First-principles data

strontium yttrium ruthenate in Fm-3m by r2SCAN meta-GGA → V/N 13.9 Å³/atom